Calculated properties

compound & space group & system & theory & remark & result \\
\hline
tetragonal Co₃CuAl₄ & P4/mmm & uniaxial strain ∥ [100]: +1.2% & AM05 & - & theoretical VBM–CBM gap 0.00 eV \\
trigonal GeP & P3̄m1 & - & r2SCAN+D3(BJ) & doubtful: it relaxed to a cell whose proportions differ from the given one's by over 8% & C44 15.91 GPa; polycrystalline Poisson's ratio ν (Hill average) 0.193 \\